Calculated properties

At the r2SCAN level, orthorhombic PdSc3C4 (space group Immm) shows a formation energy of -0.5 eV/atom.

According to rev-vdW-DF2, rhombohedral Nb2LiO4H (space group R-3m) has a formation energy of -2.3 eV/atom.

According to LDA, rhombohedral La (space group R-3m) has a formation energy of 0.0 eV/atom.

At the r2SCAN level, orthorhombic Na3POS3 (space group Cmc21) shows a formation energy of -1.4 eV/atom.